{"formula": "copper cadmium gallium sulfide (CuCd2GaS4)", "sg": "I-4, no. 82", "xc": "DD-r²SCANH with spin-orbit coupling", "DD-r²SCANH direct–fundamental gap difference Eg,dir − Eg [eV]": 0.00}